formula	space group	method	result
Pt$_5$HfSc$_4$	No. 123	r2SCAN meta-GGA	interband imaginary permittivity ε″ at 0.5 eV 23; interband imaginary permittivity ε″ at 0.75 eV 9.2; interband imaginary permittivity ε″ at 1 eV 8.9; interband imaginary permittivity ε″ at 1.25 eV 7.8; interband imaginary permittivity ε″ at 1.5 eV 7.9; interband imaginary permittivity ε″ at 2 eV 6.3
La$_6$GeS$_3$Cl$_2$	No. 12	r²SCAN+rVV10	volume 26.2 Å³ per atom
CuPt$_3$Pd$_4$	No. 12	r2SCAN meta-GGA	magnitude of the Pd spin magnetic moment with spin-orbit coupling 0.00 μ_B; magnitude of the Pt spin magnetic moment with spin-orbit coupling 0.00 μ_B; total m$_s$ (with SOC) 0.00 μB per formula unit
calcium hexafluorotitanate (CaTiF$_6$)	No. 12	r2SCAN meta-GGA	Bader partial charge averaged over Ca sites 1.73 e; Bader partial charge averaged over Ti sites 2.58 e; Bader partial charge averaged over F sites -0.72 e
Ta2Pd4Pt	C2/m	r2SCAN meta-GGA	bare plasma frequency ω$_{pl}$ 3.50 eV; Fermi velocity v$_F$ (rms) 3.87 ×10⁵ m/s; product of electrical resistivity ρ and carrier mean free path λ 17.3 ×10⁻¹⁶ Ω m²; minimum plasma frequency 2.69 eV; largest principal value of ω$_p$ 4.13 eV; product of bulk resistivity and mean free path (ρ$_{0λ}$) along the optimal axis 11.9 ×10⁻¹⁶ Ω m²
CaYPd4Ga2	P-6m2	r2SCAN meta-GGA	R(450 nm) 43 %; R(550 nm) 48 %; R(633 nm) 64 %; R(650 nm) 66 %
Y3Pt3Al	Cmcm	r2SCAN meta-GGA	optical absorption per unit volume of a small spherical particle in water between 400 and 700 nm 26 μm²/μm³; optical absorption per unit volume of a small spherical particle in water between 700 and 1350 nm 5.5 μm²/μm³
Ba7Ca	Fm-3m	r2SCAN meta-GGA	mass density 3.26 g/cm^3